At the r2SCAN+rVV10 level, the Au2Cd3 (10-10) surface (No. 164) shows a surface energy per unit area of 1.01 J/m².

According to r2SCAN+rVV10, the CdIn2SnAs4 (001) surface (No. 82) has a surface energy per unit area of 0.80 J/m².

According to r2SCAN+U, the Tl2NiMnO6 (10-14) surface (No. 146) (remark: may be polar) has a surface energy per unit area of 1.17 J/m².

According to DFT (r2SCAN), the La4ThPo5 (130) surface (No. 87) has a surface energy per unit area of 0.44 J/m².

According to DFT (r2SCAN), the RaZnCl2F2 (100) surface (No. 36) has a surface energy per unit area of 0.25 J/m².

At the DFT (r2SCAN) level, the (110) surface of Ag3In8Ga (I4/mmm) shows a surface energy per unit area of 0.59 J/m².

At the DFT (r2SCAN) level, the Mo4TcGeB2 (114) surface (No. 140) shows a surface energy per unit area of 2.59 J/m².

At the DFT (r2SCAN) level, the PdGa2 (111) surface (No. 225) shows a surface energy per unit area of 0.96 J/m².

According to r2SCAN+rVV10, the (001) surface of MoTeSe (Pm) has a surface energy per unit area of 0.17 J/m².

At the DFT (r2SCAN) level, the Cu5HgSn2Te4Se4 (102) surface (No. 111) shows a surface energy per unit area of 0.38 J/m².

At the r2SCAN+rVV10 level, the (210) surface of HgTe2 (Pa-3) (remark: perhaps lowered by a distortion) shows a surface energy per unit area of 0.26 J/m².

At the r2SCAN+rVV10 level, the (011) surface of CoIrSe3 (P21/c) (no spin) shows a surface energy per unit area of 1.13 J/m².

At the DFT (r2SCAN) level, the (211) surface of LiAl(CN2)2 (I-42d) (remark: may be polar) shows a surface energy per unit area of 0.70 J/m².

At the DFT (r2SCAN) level, the ScTi2B6 (01-12) surface (No. 166) shows a surface energy per unit area of 3.26 J/m².

According to DFT (r2SCAN), the (11-20) surface plane of lanthanum disilicide (LaSi2) (No. 191) has a surface energy per unit area of 0.72 J/m².

At the DFT (r2SCAN) level, the (10-10) surface plane of titanium monocarbide (TiC) (No. 194) shows a surface energy per unit area of 2.03 J/m². In experiments on TiC (Fm-3m), the mean surface energy is 1.19 J/m² (face).